Sr4Te3 (R-3m), (01-15) surface | vdW-DF3-opt2 | work function 2.8 eV
Pr<sub>7</sub>MoNi<sub>8</sub>Bi<sub>8</sub> (F-43m) | HSE (remark: 4f levels left out) | computed band gap 0.0 eV